β-Si3N4(0001) with 6.0 NH2 and 6.0 NH per nm², reaction N-GaMe2* + NH3 → N-GaMe(NH2)* + CH4 (co-reactant's ligand exchange; following N-H* + GaMe3 → N-GaMe2* + CH4; the grafted Ga is bonded to one N and one NH2 of the surface), 1.50 nm² cell
functional: transition-state theory on rev-vdW-DF2//r2SCAN+rVV10
remark: r2SCAN+rVV10 missed its lab check on barriers
log₁₀ of the rate of crossing the barrier from the gas, per free site, in s⁻¹, at p = 1 Torr and T = 100 °C: -10.4
log₁₀ of the rate of crossing the barrier from the gas, per free site, in s⁻¹, at p = 1 Torr and T = 200 °C: -7.4
log₁₀ of the rate of crossing the barrier from the gas, per free site, in s⁻¹, at p = 1 Torr and T = 300 °C: -5.3
log₁₀ of the rate of crossing the barrier from the gas, per free site, in s⁻¹, at p = 1 Torr and T = 400 °C: -3.8
log₁₀ of the first-order rate constant for reaction from the adsorbed state, in s⁻¹, at 100 °C: -5.2
log₁₀ of the first-order rate constant for reaction from the adsorbed state, in s⁻¹, at 200 °C: -1.2

amorphous SiO$_{2}$ with a surface OH density of 4.1 nm⁻², etch step (*O)3Si(OH) + H2O(g) → (*O)2Si(OH)2 + *OH (H2O breaking the Si-O back bond, with a neighbouring group of the surface as the proton's relay), initial d(Si-O) = 1.59, 1.62, 1.64, 1.65 Å at the reacting Si, 1.65 Å bond broken, cell area 1.45 nm²
functional: transition-state theory on HSE06-D3(BJ)//r2SCAN+rVV10 with a ωB97M-V cluster correction
remark: r2SCAN+rVV10 missed its lab check on barriers; a higher saddle may lie on the way; one patch of a glass that a learned potential made; one site of one small amorphous model; the surface is metastable, as it has a lower form
base-10 logarithm of the reaction rate in s⁻¹ per unoccupied site, starting from the gaseous reactant at 1 Torr and 25 °C: -14.7
base-10 logarithm of the reaction rate in s⁻¹ per unoccupied site, starting from the gaseous reactant at 1 Torr and 250 °C: -7.9
base-10 logarithm of the reaction rate in s⁻¹ per unoccupied site, starting from the gaseous reactant at 1 Torr and 600 °C: -4.1
base-10 logarithm of the first-order rate constant in s⁻¹ for reaction of the adsorbed reactant at 25 °C: -14.0
base-10 logarithm of the first-order rate constant in s⁻¹ for reaction of the adsorbed reactant at 250 °C: -3.0
base-10 logarithm of the first-order rate constant in s⁻¹ for reaction of the adsorbed reactant at 600 °C: 2.8

Si(111), with one H on each top Si atom, etch step (*Si)3SiH + HF(g) → (*Si)3SiF + H2(g) (HF replacing H), 1.15 nm² cell
functional: transition-state theory on ωB97M-V//r2SCAN+rVV10
remark: r2SCAN+rVV10 missed its lab check on barriers
log10 of the rate per vacant site in s⁻¹ for barrier crossing from the gas phase, 1 Torr and 25 °C: -19.1
log10 of the rate per vacant site in s⁻¹ for barrier crossing from the gas phase, 1 Torr and 250 °C: -9.4
log10 of the rate per vacant site in s⁻¹ for barrier crossing from the gas phase, 1 Torr and 600 °C: -4.2

Cl-passivated Si(001)-(2×1), reaction GeH4(g) + Cl* → H* + GeH3Cl(g) (exchange with a surface group; the two bonds swap partners) at a surface Ge atom next to Ge, 2.36 nm² slab cell
functional: transition-state theory on rev-vdW-DF2//r2SCAN+rVV10
remark: not checked against measurements
log₁₀ of the rate of crossing the barrier from the gas, per free site, in s⁻¹, at p = 1 Torr and T = 400 °C: -6.4
log₁₀ of the rate of crossing the barrier from the gas, per free site, in s⁻¹, at p = 1 Torr and T = 600 °C: -4.3
log₁₀ of the rate of crossing the barrier from the gas, per free site, in s⁻¹, at p = 1 Torr and T = 800 °C: -2.9
log₁₀ of the rate of crossing the barrier from the gas, per free site, in s⁻¹, at p = 1 Torr and T = 1000 °C: -1.9

otherwise H-covered Ge(110), reaction SiH3CH3(g) → SiH2CH3* + H* (dissociative adsorption) at two bonded surface atoms (bare Ge and bare Ge), 1.36 nm² cell
functional: transition-state theory on RPBE//r2SCAN+rVV10
remark: r2SCAN+rVV10 missed its lab check on barriers
log₁₀ of the rate of crossing the barrier from the gas, per free site, in s⁻¹, at p = 1 Torr and T = 300 °C: -7.7
log₁₀ of the rate of crossing the barrier from the gas, per free site, in s⁻¹, at p = 1 Torr and T = 400 °C: -6.3
log₁₀ of the rate of crossing the barrier from the gas, per free site, in s⁻¹, at p = 1 Torr and T = 500 °C: -5.2